Calculated properties

* NbW<sub>3</sub>S<sub>7</sub>Se in Pm, no. 6, V<sub>S</sub><sup>0</sup> (site 7 of 7), supercell size: 24 atoms: PBE+D3(BJ) mean radial displacement of the defect's first coordination shell (positive outward) -0.050 Å, maximum host-atom displacement 0.087 Å
* TlAlSSe in R3m, no. 160, Se<sub>S</sub><sup>0</sup>, supercell size: 28 atoms: GGA-PBEsol mean radial displacement of the defect's first coordination shell (positive outward) 0.053 Å, maximum host-atom displacement 0.113 Å
* SnSi5C6 in P3m1, neutral Sn vacancy, 48-atom cell: DFT-LDA mean radial displacement of the defect's first coordination shell (positive outward) -0.047 Å, maximum host-atom displacement 0.162 Å
* In<sub>3</sub>GaPSb<sub>3</sub> in Pmm2, no. 25, V<sub>Ga</sub><sup>0</sup>, supercell size: 32 atoms: GGA-PBEsol mean radial displacement of the defect's first coordination shell (positive outward) -0.396 Å, maximum host-atom displacement 0.415 Å
* ThFe<sub>2</sub>CSi in Cmcm, no. 63, Th<sub>Fe</sub><sup>0</sup>, supercell size: 30 atoms: GGA-PBEsol mean radial displacement of the defect's first coordination shell (positive outward) 0.237 Å, maximum host-atom displacement 0.578 Å
* Sn<sub>3</sub>N<sub>4</sub> in P31c, no. 159, V<sub>N</sub><sup>0</sup> (site 3 of 4), supercell size: 28 atoms: GGA-PBEsol mean radial displacement of the defect's first coordination shell (positive outward) -0.107 Å, maximum host-atom displacement 0.113 Å
* Si<sub>7</sub>C in P-4m2, no. 115, Si<sub>C</sub><sup>0</sup>, supercell size: 32 atoms: GGA-PBEsol mean radial displacement of the defect's first coordination shell (positive outward) 0.294 Å, maximum host-atom displacement 0.296 Å
* GeSi<sub>2</sub>N<sub>4</sub> in R3m, no. 160, Ge<sub>Si</sub><sup>0</sup> (6-fold site), supercell size: 28 atoms: GGA-PBEsol mean radial displacement of the defect's first coordination shell (positive outward) 0.059 Å, maximum host-atom displacement 0.066 Å
* zinc-blende CdS in F-43m, no. 216, V<sub>Cd</sub><sup>0</sup>, supercell size: 32 atoms: GGA-PBEsol mean radial displacement of the defect's first coordination shell (positive outward) -0.139 Å, maximum host-atom displacement 0.139 Å
* Hf<sub>3</sub>As<sub>2</sub>S<sub>3</sub> in P-62m, no. 189, V<sub>As</sub><sup>0</sup>, supercell size: 24 atoms: GGA-PBE mean radial displacement of the defect's first coordination shell (positive outward) 0.227 Å, maximum host-atom displacement 0.336 Å
* Ga<sub>3</sub>AlO<sub>6</sub> in R3, no. 146, V<sub>O</sub><sup>0</sup> (site 1 of 2), supercell size: 40 atoms: r2SCAN meta-GGA mean radial displacement of the defect's first coordination shell (positive outward) -0.067 Å, maximum host-atom displacement 0.468 Å
* Y<sub>2</sub>Sc<sub>3</sub>N<sub>5</sub> in R-3m, no. 166, V<sub>Y</sub><sup>0</sup>, supercell size: 30 atoms: GGA-PBEsol mean radial displacement of the defect's first coordination shell (positive outward) 0.169 Å, maximum host-atom displacement 0.175 Å
* ZnO in F-43m, no. 216, V<sub>Zn</sub><sup>0</sup>, supercell size: 32 atoms: GGA-PBEsol mean radial displacement of the defect's first coordination shell (positive outward) 0.182 Å, maximum host-atom displacement 0.182 Å
* CaF2 in Fm-3m, neutral F vacancy, 24-atom cell: GGA-PBEsol mean radial displacement of the defect's first coordination shell (positive outward) 0.016 Å, maximum host-atom displacement 0.019 Å
* TaW<sub>2</sub>Mo<sub>2</sub>N<sub>5</sub> in P3m1, no. 156, V<sub>Mo</sub><sup>0</sup> (site 1 of 2), supercell size: 40 atoms: GGA-PBE mean radial displacement of the defect's first coordination shell (positive outward) 0.013 Å, maximum host-atom displacement 0.128 Å
* TaTiB<sub>4</sub> in P6/mmm, no. 191, V<sub>B</sub><sup>0</sup>, supercell size: 24 atoms: GGA-PBEsol mean radial displacement of the defect's first coordination shell (positive outward) -0.011 Å, maximum host-atom displacement 0.029 Å
* InGa5P2As4 in Pm, neutral Ga vacancy (site 3 of 5), 24-atom cell: GGA-PBEsol mean radial displacement of the defect's first coordination shell (positive outward) -0.216 Å, maximum host-atom displacement 0.296 Å
* L21 Co<sub>2</sub>CrSi, V<sub>Co</sub><sup>0</sup>, supercell size: 32 atoms: DFT-LDA mean radial displacement of the defect's first coordination shell (positive outward) -0.103 Å, maximum host-atom displacement 0.166 Å
* Cd<sub>3</sub>Hg<sub>3</sub>SSe<sub>5</sub> in P3m1, no. 156, S<sub>Hg</sub><sup>0</sup> (site 2 of 3), supercell size: 36 atoms: r2SCAN meta-GGA mean radial displacement of the defect's first coordination shell (positive outward) -0.050 Å, maximum host-atom displacement 0.240 Å
* L21 NbRu<sub>2</sub>Al, V<sub>Nb</sub><sup>0</sup>, supercell size: 32 atoms: r2SCAN meta-GGA mean radial displacement of the defect's first coordination shell (positive outward) -0.006 Å, maximum host-atom displacement 0.043 Å
* MgSnO<sub>2</sub> in Pm, no. 6, V<sub>O</sub><sup>0</sup> (site 5 of 6), supercell size: 24 atoms: rev-vdW-DF2 mean radial displacement of the defect's first coordination shell (positive outward) 0.001 Å, maximum host-atom displacement 0.479 Å
* GeSb<sub>2</sub>Se<sub>4</sub> in R3m, no. 160, V<sub>Ge</sub><sup>0</sup>, supercell size: 28 atoms: rVV10 mean radial displacement of the defect's first coordination shell (positive outward) -0.010 Å, maximum host-atom displacement 0.206 Å
* ZrMoSe<sub>4</sub> in P-6m2, no. 187, Zr<sub>Mo</sub><sup>0</sup>, supercell size: 24 atoms: r2SCAN+rVV10 mean radial displacement of the defect's first coordination shell (positive outward) 0.088 Å, maximum host-atom displacement 0.091 Å
* GaAl<sub>6</sub>P<sub>5</sub>As<sub>2</sub> in R3m, no. 160, As<sub>P</sub><sup>0</sup> (site 1 of 5), supercell size: 42 atoms: GGA-PBE mean radial displacement of the defect's first coordination shell (positive outward) 0.063 Å, maximum host-atom displacement 0.064 Å
* CoNi<sub>3</sub>Si<sub>8</sub> in Cmmm, no. 65, V<sub>Si</sub><sup>0</sup> (next to 4 Ni), supercell size: 24 atoms: GGA-PBE mean radial displacement of the defect's first coordination shell (positive outward) 0.033 Å, maximum host-atom displacement 0.059 Å
* InGa<sub>2</sub>As<sub>2</sub>Sb in P3m1, no. 156, In<sub>As</sub><sup>0</sup> (next to 3 Ga and 1 In), supercell size: 24 atoms: DFT-LDA mean radial displacement of the defect's first coordination shell (positive outward) 0.074 Å, maximum host-atom displacement 0.114 Å
* Pb2MoWO8 in I-4, neutral Pb vacancy (site 1 of 2), 24-atom cell: GGA-PBEsol mean radial displacement of the defect's first coordination shell (positive outward) 0.212 Å, maximum host-atom displacement 0.587 Å
* CuAl2SiN4 in P-6m2, neutral Al-on-Cu antisite, 32-atom cell: GGA-PBEsol mean radial displacement of the defect's first coordination shell (positive outward) -0.047 Å, maximum host-atom displacement 0.503 Å
* InGa2AlO6 in R3, neutral Ga vacancy (site 1 of 2), 40-atom cell: GGA-PBEsol mean radial displacement of the defect's first coordination shell (positive outward) 0.181 Å, maximum host-atom displacement 0.216 Å
* Sc<sub>4</sub>AlInN<sub>6</sub> in Cmmm, no. 65, V<sub>N</sub><sup>0</sup> (site 1 of 4), supercell size: 24 atoms: GGA-PBE mean radial displacement of the defect's first coordination shell (positive outward) 0.041 Å, maximum host-atom displacement 0.277 Å
* Ta<sub>2</sub>Nb<sub>2</sub>CuAgAl<sub>10</sub> in I4/mmm, no. 139, Al<sub>Nb</sub><sup>0</sup>, supercell size: 32 atoms: GGA-PBE mean radial displacement of the defect's first coordination shell (positive outward) 0.060 Å, maximum host-atom displacement 0.462 Å
* In2Ga2P3As in R3m, neutral As-on-P antisite (next to 4 Ga), 32-atom cell: r2SCAN meta-GGA mean radial displacement of the defect's first coordination shell (positive outward) 0.053 Å, maximum host-atom displacement 0.058 Å